DFT results

According to PBEsol on HSE06 geometries, the Ge_Al-Zn_Al associate in w-aluminium nitride (charge -1, spin 1/2, about C1 symmetry, nucleus: N with 3 Al at 1.86 to 1.88 Å and 1 Ge at 1.99 Å, 1.99 Å from the atom with the most spin) (remark: this charge is never the stable one) has an isotropic part of the nitrogen-14 hyperfine tensor of 68.5 MHz, a ¹⁴N anisotropic hyperfine constant b (A∥ = a + 2b) of 5.30 MHz, a ¹⁴N nuclear quadrupole coupling constant of 1.41 MHz and a ∫(ρ↑ − ρ↓) dV over the atom's Voronoi cell of 0.127 electrons.
According to TASK, an O vacancy near the interface of monoclinic ZrO2 with its (001) face on amorphous SiO2 (m-ZrO2, 5.9 Å from interface 2, 3×Zr coordination) (remark: one site in one model; shallow levels aren't counted) has a favoured charge state with the Fermi level at the valence band edge of monoclinic ZrO2 of 2 e and a stable charge with the Fermi level at the CBM of monoclinic ZrO2 of -2 e.
At the PBEsol ΔSCF on r2SCAN+rVV10 geometries level, a surface Al atom (bonded to 6 Ru and 4 Al, and to Mg of the adsorbate; 0.1 Å below the adsorbate-free surface's top heavy atom; one of 2 alike) beside intact adsorbed MgCp2 on clean RuAl(110) (at a coverage of 1.00/nm²) (remark: its lab check passed, but had no case like this; partly dissociated, with a bond stretched by over 18%; its calibration, in a metal, may not carry over; at best metastable, as a reacted form is lower) shows an Al 2p3/2 BE (vs. E_F, one-point calibration to experiment) of 71.93 eV.
According to r2SCAN+rVV10, polar orthorhombic (Pca21) ZrO2 with Tb on 6.25% of the cation sites and compensating vacancies on 1.56% of the O sites (stress-free, one quasi-random Zr30Tb2O63 cell, uniform polarization reversal with the polar and spacer layers swapping roles) (remark: 4f levels left out) has a transition-state volume per cation of 34.33 Å³ and a calculated band gap E_g (at the transition state) of 4.30 eV.
According to r2SCAN-D4/SMD//B3LYP-D4, Si–O bond scission in aqueous SiF3-OSi(OSiH3)3, a molecular model of SiO2, by H2O with the aid of H3PO4 (3 extra explicit H2O, [etchant] = 1 M, associative pathway) (remark: this method missed its lab check; a structure keeps a stray imaginary mode) has an Int3 adduct free energy vs. free reactants (25 °C) of 22.6 kJ mol⁻¹.
According to GGA-PBEsol, Mg at the coincidence-site interface formed by Mo(110) and wurtzite-type AlN(000-1) with N termination (solute coverage 1 atom per 0.84 nm², 6:5 coincidence cell, 19.5° rotation, AlN strained 1.4% and -0.6%) (remark: the same calculation in r2SCAN missed its lab check; an idealized interface, with no sites tried inside the AlN) has a Rice-Wang change in work of separation per solute atom, solute on the Mo fracture surface (negative if embrittling) of -0.25 eV.
According to HSE06 + one-dimensional multiphonon theory, the B_C-Mg_Si associate in 4H-carborundum (on the hexagonal C and hexagonal Si sites, magnetic moment 0 μB in the +3 charge state and 1 μB in the +2 state, metastable configuration at charge +2) (remark: it has rearranged away from the named sites; the same atoms are lower as another defect; one charge is never the lowest (negative U); the repulsion is overstated; such values missed their lab check badly, and real capture can be far faster) has a direct nonradiative multiphonon hole capture cross section at room temperature, initial charge state +2 of 3.4e-22 cm², a direct nonradiative multiphonon hole capture cross section at T = 150 K, initial charge state +2 of 6.6e-24 cm², a direct nonradiative multiphonon hole capture cross section at T = 450 K, initial charge state +2 of 3.5e-21 cm², a hole trapping coefficient at room temperature via direct multiphonon emission, trap charge state +2 prior to capture of 3.1e-15 cm³/s and a local Arrhenius activation energy of the cross-section for capturing a hole at charge +2, near 300 K of 0.15 eV.
According to optB88-vdW//rev-vdW-DF2, the reaction Ir(CH2CHCH2)(CH2CHCH)* → Ir(CH2CHCH2)* + CH2CHCH* on Ir(100) (remark: this method puts whole depositions too far uphill) has an energy of reaction with all species adsorbed separately of -0.12 eV.
According to r²SCAN, an O atom (bonded to 1 In and 3 Zn; 2.80 Å from the defect) at an O vacancy holding one H (charge -1; as H on metal; the missing O was bonded to 3 In and 1 Zn; nearest metals In at 1.7 Å, Zn at 1.7 Å, In at 2.1 Å, In at 2.5 Å and Ga at 3.6 Å) in am-InGaZnO4 (remark: such values missed their lab check; a learned potential made the glass; it may ionize in a larger cell; metals trap two of the electrons, and in HSE06 such forms are almost never as stable as charge +1) has a NQCC C_Q for ¹⁷O of 3.11 MHz and an electric-field-gradient (EFG) asymmetry η of 0.64.
At the r2SCAN ΔSCF level, a Zn atom (neighbours O at 1.93, 1.93 and 1.99 Å; H at 1.70 Å; nearest metal Ga at 2.95 Å; 1.7 Å from the defect) at interstitial H (charge -1; as H on metal; nearest metals Zn at 1.7 Å, Ga at 1.7 Å, Ga at 2.7 Å, Zn at 2.8 Å and Zn at 3.1 Å) in amorphous oxide of Ga and Zn in the atomic ratio 1:2 (remark: not checked against measurements; a learned potential made the glass; usually not the lowest form at this charge; without the cell's charged background, about 0.2 eV higher per unit of positive charge) shows a Zn 2p core-level binding energy shift relative to the Zn average in the defect-free film of 0.14 eV.
According to harmonic transition-state theory on optB88-vdW//rev-vdW-DF2, the reaction Cu(dmap)2* → Cu(CH3N(CH3)CH2CH(CH2)O)(dmap)* + H* on Al-terminated θ-CuAl2(001) precovered with 5.5 C2H5 per nm² (1.83 nm² cell, dmap: 1-dimethylamino-2-propoxide) (remark: the same calculation in rev-vdW-DF2 missed its lab check on clean surfaces' barriers; the surface itself rearranges; the layer rearranges into a higher form than its reference, and a lower one may exist; an adsorbed state may be short-lived; it may split as it lands; may be too fast, as any rise to the separated fragments isn't counted) has a decadic logarithm of the forward rate coefficient in s⁻¹ at 200 °C of -0.3, a decadic logarithm of the forward rate coefficient in s⁻¹ at 300 °C of 2.2 and a decadic logarithm of the forward rate coefficient in s⁻¹ at 400 °C of 3.9.
According to HSE06 ΔSCF on r2SCAN+rVV10 geometries, a surface O atom (bonded to H and Ta, and to Hf of the adsorbate; level with the adsorbate-free surface's top heavy atom) beside reacted Hf(NMe2)4 (turned into C8H26HfN4 (with H2 from the slab, on O)) on amorphous Ta2O5 surface at a coverage of 4.7 OH per nm² (at a coverage of 0.79/nm²) (remark: its lab check passed, but had no case like this; one small patch, and a learned potential made the glass; the surface is metastable, as it has a lower form; other products may be lower) has an O 1s BE (vs. E_vac of the adsorbate-free surface, one-point calibration to experiment) of 537.01 eV and an E_B(O 1s) − E_B(substrate O 1s) of 1.69 eV.